First-principles data

PBEsol gives the band of the symmetric B-H stretch of BH2 bonded to Ge and Si (one mode per cell) at the reacting site after the step B2H6(g) → BH3* + BH3(g) (at the two atoms of one dimer (bare Si and bare Ge)) on otherwise H-covered Si(001)-2×1 (2.4 nm² cell) (remark: not checked against measurements; the product may have lower forms) an IR intensity per cell with the field normal to the surface of 16 km/mol.
PBEsol predicts that the band of the symmetric C-H stretch of CH3 bonded to N (2 modes per cell) at the reacting site after the step O-H* + Mo(NtBu)2(NMe2)2 → O-Mo(NtBu)2(NMe2)* + HNMe2 on Q³ α-cristobalite SiO2(101) surface (4.9 SiOH nm⁻²) (1.6 nm² surface cell) (remark: not checked against measurements; the product may have lower forms; rough, from few k-points) has an in-plane IR intensity per cell (x + y) of 140 km/mol.
PBEsol gives the band of the bend of NH bonded to Mo and N (the lower in wavenumber of 2 such; one mode per cell) at the reacting site after the step N-MoF5* + N2H4 → N-MoF4(NHNH2)* + HF (earlier: MoF6 binds at N-H and loses F as HF; one surface proton had also moved) on β-Si3N4(0001) with 6.0 NH2 and 6.0 NH per nm² (1.5 nm² cell) (remark: not checked against measurements; the product may have lower forms; less sure, as it couples to atoms that were held) an IR intensity per cell with the field normal to the surface of 1.7 km/mol.
PBEsol predicts that the band of the Hf-N stretch of N bonded to two C and Hf (mixed with the rock of CH3 bonded to N; 2 modes per cell) at the reacting site after the step O-H* + Hf(NMe2)4 → O-Hf(NMe2)3* + HNMe2 on (OH + H)/Ge(100)-(2×1) with one pair on every dimer and all pairs oriented alike along the row (1.3 nm² surface cell) (remark: not checked against measurements; the product may have lower forms) has an IR intensity per cell with the field normal to the surface of 10 km/mol.
r2SCAN+rVV10 gives the band of the O-H stretch of hydrogen-bonded OH bonded to two Hf (the lower in wavenumber of 2 such; one mode per cell) at the reacting site after the step O-H* + HfCl4 → O-HfCl3* + HCl on hydroxyl-covered monoclinic HfO2(001) with 7.6 bridged OH groups per nm² (1.1 nm² surface cell) (remark: not checked against measurements; the product may have lower forms) an IR intensity per cell with the field normal to the surface of 2.4 km/mol.